Computed values

Q: What does HSE give for an interstitial H defect in the near-interface region of a HfO2/SiO2/Si0.75Ge0.25(001) stack with the Si0.75Ge0.25 strained to match Si (0.6 Å into the amorphous SiO2 from interface 4, the lower (001) face of Si0.75Ge0.25 against SiO2, bonded to 2 Si at charge +1, bonded to 1 Si at charge -1) (remark: one site in one model)?
A: The intrinsic atomic orbital (IAO) charge of the H atom (charge state -1) is -0.12 e.

Q: What does r²SCAN give for scandium-doped Hf0.5Zr0.5O2 in the polar Pca2_1 phase, Sc on 12.5% of cation sites with compensating V_O on 3.12% of O sites ((001) layer under equibiaxial strain of 0%, one Hf14Zr14Sc4O62 special quasi-random cell, domain-wall-free polarization reversal through the tetragonal phase) (remark: not checked against measurements)?
A: The switching barrier is 28.3 meV per formula unit, the energy of the reversed state relative to the start, with the dopants left in place is 7.6 meV per formula unit and the spontaneous polarization (half the charge switched along c) is 41.0 μC/cm².

Task: estimate the HSE result for the fluorine-lithium pair (F_{i}–Li_{Ga}) in gallium(III) nitride (net magnetization 1 μB (q = 0), 0 μB (q = -1)) (remark: the same atoms are lower as another defect).
Answer: mass-weighted displacement ΔQ between the charge states (0/-1) 2.04 amu^½ Å and largest displacement of an atom between the charge states (0/-1) 0.22 Å

Task: estimate the optB86b-vdW on r²SCAN geometries result for Na on Zr's site in ZrB2 [P6/mmm] (remark: not checked against measurements; may not be converged with the cell's size).
Answer: solution energy (against bulk Na and bulk Zr) 4.29 eV

Q: What does r²SCAN ΔSCF on r²SCAN+rVV10 geometries give for a surface O atom (bonded to Mo of the adsorbate; 3.0 Å above the adsorbate-free surface's top heavy atom) beside reacted MoF6 (split into F5MoO (with O from the slab, on In) and F (on In)) on fluorinated bixbyite-type In2O3(111) with 3.4 F atoms/nm² in bridge sites (θ = 0.56 nm⁻²) (remark: its lab check passed, but had no case like this; other products may be lower; less sure, as electrons probably drifted into a level that the hole pulls down)?
A: The core-level O 1s binding energy (from the vacuum level of the adsorbate-free surface, calibrated to one measured line) is 537.59 eV, the core-level O 1s binding-energy shift (relative to the substrate's own line) is 2.20 eV and the final-state (screening) part of the O 1s shift (relative to the substrate's own line) is 0.17 eV.

Q: What does r²SCAN+rVV10 on r²SCAN geometries give for mode I cleavage on (0001) in Al3Ir [P6_3/mmc] (Na3As-type, cut containing steps, periodic in a 8.53 × 8.53 Å cell (angle 60°)) (remark: not checked against measurements; r2SCAN probably overstates the clean faces' magnetism; may depend on the slab's thickness)?
A: The relaxed work of separation (both faces together, for the lowest structure found in r2SCAN) is 3.11 J/m².

Q: What does ωB97M-V/SMD//B3LYP-D4 give for the third intermediate in the aqueous cleavage of the Si-O bond of SiF3-OSiH3 (a cluster model of SiO2) by HF2⁻ (6 further explicit waters, etchant at 1 mol/L, associative path; at this point: adduct)?
A: The Si-O Wiberg bond order (bond to the leaving group) is 0.41, the intrinsic atomic orbital charge on the central Si is 2.00 e and the intrinsic atomic orbital charge on the leaving O is -0.86 e.

Task: estimate the rev-vdW-DF2//r²SCAN+rVV10 result for SiMe2(NMe2)2 adsorbed on bare β-Si3N4(0001) (coverage 0.67 per nm², reacted: split into SiC6H17N2 (on N and Si) and H (on N), 1 C-H bond opened) (remark: not checked against measurements; the surface is metastable, as it has a lower form; other products may be lower).
Answer: reactive adsorption energy from the gas (negative if exothermic) -4.99 eV

Task: estimate the ωB97M-V/SMD//B3LYP-D4 result for Si–C bond cleavage in the low-k organosilicate cluster model Si(OH)F2–CH3 by F⁻ with NH4⁺ in aqueous solution (3 extra explicit H2O, [preassociated etchant] = 1 M, associative mechanism) (remark: this method missed its lab check).
Answer: electronic energy of the third intermediate relative to the separated reactants (adduct) -16.8 kJ/mol, electronic energy of the fourth transition state relative to the separated reactants (Si-C breaks and H transfer) 91.2 kJ/mol and electronic energy of the product complex relative to the separated reactants -153.1 kJ/mol

Q: What does r²SCAN give for nickel trialuminide(0 0 1) [Pnma] (cementite-type structure, axes c < a < b, 19.0 Å slab, relaxed in the 1×1 cell, cut between atomic planes 1.10 Å apart, with Al outermost on both sides)?
A: The work function is 4.18 eV.

Task: estimate the r²SCAN on r²SCAN+rVV10 geometries result for a C atom (in C4H10O2Sb; bonded to 2 H, O and C; C-O 1.44 Å, C-C 1.51 Å) of the adsorbed product of the step O-H* + Sb(OEt)3 → O-Sb(OEt)2* + EtOH on silanol-terminated SiO2 (α-cristobalite, (101) face) with 4.9 single ≡Si–OH sites per nm² (θ = 0.61 nm⁻²) (remark: the product may have lower forms).
Answer: Bader charge of C (ground state) 0.49 e

Task: estimate the HSE06 on r²SCAN geometries result for a Zn atom (bonded to 4 O at 1.96 to 2.04 Å) in amorphous mixed oxide of indium, gallium and zinc in the atomic proportions 1:3:6 (quenched sample no. 7, free of defects) (remark: such values missed their lab check; a learned potential made the glass).
Answer: quadrupole coupling C_Q of ⁶⁷Zn -16.3 MHz

Task: estimate the G0W0@ωB97X-D3(BJ)//ωB97X-D3(BJ) result for gaseous CoCp(NH3) (name: ammine(cyclopentadienyl)cobalt) (remark: not checked against measurements).
Answer: binding energy of occupied level 7 (counted from the highest, with levels of like energy grouped) 9.2 eV, binding energy of occupied level 8 (counted from the highest, with levels of like energy grouped) 12.1 eV, binding energy of occupied level 9 (counted from the highest, with levels of like energy grouped) 12.2 eV, binding energy of occupied level 10 (counted from the highest, with levels of like energy grouped) 12.8 eV, binding energy of occupied level 11 (counted from the highest, with levels of like energy grouped) 12.8 eV and binding energy of occupied level 12 (counted from the highest, with levels of like energy grouped) 13.7 eV

Q: What does ωB97X-D3(BJ) give for the transition state for gas-phase addition of HBr to RuOF4 to form Ru(OH)BrF4 (S = 0 pathway) (remark: spin-contaminated)?
A: The H-Br distance (breaking bond) is 1.73 Å, the H-Br Mayer bond order (breaking bond) is 0.46, the Ru-Br distance (forming bond) is 2.61 Å, the Ru-Br Mayer bond order (forming bond) is 0.80, the H-O distance (forming bond) is 1.18 Å and the H-O Mayer bond order (forming bond) is 0.46.

Q: What does transition-state theory on RPBE//r²SCAN+rVV10 give for the reaction Bi (adatom) + Si (top layer) → Bi (top layer) + Si (adatom) (an adatom's exchange into the top layer) on Si0.75Ge0.25 (001) 2x1, clean, fully strained to Si, in-plane strain −1.0% (2.36 nm² surface cell) (remark: not checked against measurements; one random arrangement of the alloy)?
A: The log10 of the rate constant of crossing the barrier in s⁻¹ (400 °C) is 3.7, the log10 of the rate constant of crossing the barrier in s⁻¹ (600 °C) is 5.9, the log10 of the rate constant of crossing the barrier in s⁻¹ (800 °C) is 7.2 and the log10 of the rate constant of crossing the barrier in s⁻¹ (1000 °C) is 8.2.

Q: What does HSE06 on r²SCAN geometries give for an O atom (bonded to 4 Zn; 3.67 Å from the defect) at an O vacancy (charge +2; the missing O was bonded to 1 Ga and 2 Zn; nearest metals Zn at 2.1 Å, Zn at 2.3 Å, Ga at 2.9 Å, Zn at 3.1 Å and Zn at 3.2 Å) in amorphous mixed oxide of indium, gallium and zinc in the atomic proportions 1:1:4 (remark: such values missed their lab check; a learned potential made the glass)?
A: The quadrupole coupling C_Q of ¹⁷O is -2.40 MHz.

Q: What does r²SCAN give for an antimony-for-molybdenum substitution (Sb_{Mo}) in moly disilicide [I4/mmm] (chemical-potential range limited by precipitation of the pure elements or by vacancies forming spontaneously, without other compounds as competing phases) (remark: not checked against measurements; may not be converged with the cell's size)?
A: The solution energy (Mo-rich, Sb from bulk Sb) is 7.68 eV and the solution energy (Si-rich, Sb from bulk Sb) is 6.27 eV.

Q: What does r²SCAN on HSE06 geometries give for the nitrogen-gallium pair (N_{Ge}–Ga_{Ge}) in germanium (at the measured lattice, charge -1, spin 1/2, about C3v symmetry, nucleus: Ge with 4 Ge at 2.45 to 2.46 Å, 9.67 Å from the atom with the most spin, mean of 3 alike) (remark: the cell is far too small for this state; sensitive to the k-mesh)?
A: The net spin on the atom (in its Voronoi cell) is 0.004 electrons.

Task: estimate the PBE0-D3(BJ)//ωB97X-D3(BJ) result for WO2Cl2 + AlH(CH3)2 → WH(O)2Cl + Al(CH3)2Cl (gas-phase ligand exchange) (remark: not checked against measurements).
Answer: transition-state enthalpy at 298 K (relative to the separated reactants, singlet path, step 2 of 2) -78.0 kJ/mol

Q: What does HSE06 on r²SCAN geometries give for a Ga atom (bonded to 4 O; 3.83 Å from the defect) at interstitial H (charge -1; as H on metal; nearest metals Ga at 1.5 Å, Ga at 2.5 Å, Ga at 2.8 Å, Ga at 3.0 Å and Ga at 3.1 Å) in a-Ga-Zn-O (cation ratio Ga:Zn = 2:1) (remark: such values missed their lab check; a learned potential made the glass; usually not the lowest form at this charge)?
A: The quadrupole coupling C_Q of ⁷¹Ga is 16.1 MHz.

Task: estimate the HSE06 on r²SCAN geometries result for GaP (F-43m) at 6.25% Se occupancy of the P site (1.5×10²¹ Se atoms per cm³) (non-SOC calculation, ordered array of neutral impurities, host at its undoped r2SCAN lattice constants) (remark: this method missed its lab check).
Answer: optical effective mass (undoped host with as many electrons in rigid bands) 0.411 m_e and unscreened plasma energy (undoped host with as many electrons in rigid bands) 2.28 eV

Q: What does CCSD(T)//ωB97X-D3(BJ) give for the protolytic elimination of HCl from SnCl2F2 + HF to form SnClF3 in the gas phase?
A: The reaction enthalpy at 298 K is 34.8 kJ/mol.

Q: What does rev-vdW-DF2 give for SiH3CH3* dissociation to SiH2CH3* + H* on the (10-12) face of Si-terminated TaSi2 carrying 7.9 CH3 per nm² (surface cell area 1.53 nm²) (remark: not checked against measurements; the surface itself rearranges; the layer rearranges into a lower form than its reference; an adsorbed state may be short-lived; the layer rearranges into a higher form than its reference, and a lower one may exist; the layer has a lower arrangement that the search missed)?
A: The reaction energy (each species adsorbed separately) is -0.50 eV.

Task: estimate the r²SCAN with HSE06 band edges result for chromium at an interstitial site (Cr_{i}) in ordered ZnSe0.25S0.75 [P-43m] (ordered alloy) (remark: a lower state may be missing; a charge may not be stable).
Answer: highest stable charge 3 e